Simulation summary

* freestanding (001)-oriented HfO2 thin film 12 cation layers thick, cut from the ferroelectric orthorhombic Pca2_1 phase, spontaneous polarization along c, positive termination takes up 1 OH⁻ and negative termination 1 H⁺, both per 26 Å²: one-shot HSE06 on r2SCAN+rVV10 orbitals and geometries (remark: not checked against measurements; sensitive to the arrangement of H; the k-mesh can miss a band edge) Eea relative to the bulk conduction-band edge (positively polarised face) 1.63 eV, E_vac − E_CBM(bulk) at the negative polar face 0.98 eV
* freestanding (111)-oriented ZrO2 thin film 4 cation layers thick, cut from the ferroelectric orthorhombic Pca2_1 phase, polar axis [001], no adsorbates: r2SCAN+rVV10 (remark: not checked against measurements; the k-mesh can miss a band edge) Eea relative to the bulk conduction-band edge (positively polarised face) 2.51 eV, E_vac − E_CBM(bulk) at the negative polar face 3.58 eV